DFT-r2SCAN predicts that Ti2VSi2 (P4/mbm) has a ρλ product along the least favorable axis of 25.6 ×10⁻¹⁶ Ω m².

DFT-r2SCAN gives intermetallic ScCoNi (Imma, #74) a ρλ product along the least favorable axis of 16.9 ×10⁻¹⁶ Ω m² and a transport spin polarization Pt of 23 %.

r2SCAN+rVV10 gives intermetallic LaBi5 (Cmmm, #65) a ρλ product along the least favorable axis of 18.9 ×10⁻¹⁶ Ω m².

DFT-r2SCAN predicts that intermetallic NbVW4 (P4/mmm, #123) has a ρλ product along the least favorable axis of 12.6 ×10⁻¹⁶ Ω m².

DFT-r2SCAN gives Fe3Pt2 (I4/mmm) a ρλ product along the least favorable axis of 18.7 ×10⁻¹⁶ Ω m² and a transport spin polarization Pt of 66 %.

DFT-r2SCAN gives La4Ag2N (C2/m) a ρλ product along the least favorable axis of 29.8 ×10⁻¹⁶ Ω m² and a transport spin polarization Pt of 0.0 %.

DFT-r2SCAN gives Sr4Nb3O10 (strontium niobium oxide) (I4/mmm, #139) a ρλ product along the least favorable axis of 67.8 ×10⁻¹⁶ Ω m².

DFT-r2SCAN gives La3NiPt2ZnSn2 (Amm2, #38) a ρλ product along the least favorable axis of 26.5 ×10⁻¹⁶ Ω m².

DFT-r2SCAN predicts that Ac3Ga6O14 (actinium gallium oxide) (P321, #150) has a ρλ product along the least favorable axis of 96.6 ×10⁻¹⁶ Ω m² and a transport spin polarization Pt of -100 %.

DFT-r2SCAN gives Zr6BBi2 (P-62m, #189) a ρλ product along the least favorable axis of 115 ×10⁻¹⁶ Ω m².

DFT-r2SCAN gives intermetallic La4Ni3Sn (Pmm2, #25) a ρλ product along the least favorable axis of 43.3 ×10⁻¹⁶ Ω m².

DFT-r2SCAN gives intermetallic BaLa2Mg (P4mm, #99) a ρλ product along the least favorable axis of 31.5 ×10⁻¹⁶ Ω m² and a transport spin polarization Pt of 11 %.

DFT-r2SCAN gives Ba2Fe4CP3 (Amm2, #38) a ρλ product along the least favorable axis of 120 ×10⁻¹⁶ Ω m².

DFT-r2SCAN predicts that La5Si2B8 (P4/mbm, #127) has a ρλ product along the least favorable axis of 150 ×10⁻¹⁶ Ω m².

DFT-r2SCAN gives intermetallic Fe3Ir (Immm, #71) a ρλ product along the least favorable axis of 12.3 ×10⁻¹⁶ Ω m² and a transport spin polarization Pt of 47 %.

DFT-r2SCAN gives intermetallic Nb6MnRu5 (Immm, #71) a ρλ product along the least favorable axis of 26.3 ×10⁻¹⁶ Ω m².

DFT-r2SCAN predicts that Zr4PN3 (P6_3/mmc, #194) has a ρλ product along the least favorable axis of 33.9 ×10⁻¹⁶ Ω m².

DFT-r2SCAN predicts that SrPdZn2Si (Imm2) has a ρλ product along the least favorable axis of 17.7 ×10⁻¹⁶ Ω m².

DFT-r2SCAN predicts that Y6Rh2Ge (yttrium rhodium germanide) (Immm, #71) has a ρλ product along the least favorable axis of 57.0 ×10⁻¹⁶ Ω m².

DFT-r2SCAN gives YbNiAl (P-62m) a ρλ product along the least favorable axis of 21.0 ×10⁻¹⁶ Ω m².

DFT-r2SCAN predicts that Ti4InSiN2 (P-6m2, #187) has a ρλ product along the least favorable axis of 23.8 ×10⁻¹⁶ Ω m².

DFT-r2SCAN predicts that intermetallic Hf2Ni3Ag (P4mm, #99) has a ρλ product along the least favorable axis of 24.8 ×10⁻¹⁶ Ω m².

DFT-r2SCAN predicts that Mg6In2Al (C2/c) has a ρλ product along the least favorable axis of 13.2 ×10⁻¹⁶ Ω m².

DFT-r2SCAN gives intermetallic TaNbAl2 (P4/mmm, #123) a ρλ product along the least favorable axis of 16.1 ×10⁻¹⁶ Ω m².